alpha-quartz SiO2, interstitial Na adjacent to S substituting for O (Na_{i}–S_{O}), charge 0, spin 1/2, about C1 symmetry, nucleus: S with 2 Si at 2.06 to 2.24 Å and 1 Na at 2.69 Å, part of the defect, 2.24 Å from the atom with the most spin / DD-PBE0 on HSE06 geometries (remark: the isotropic part lacks core polarization) / ³³S Fermi contact hyperfine coupling 12.2 MHz / b(³³S) [A∥ = a + 2b] 2.75 MHz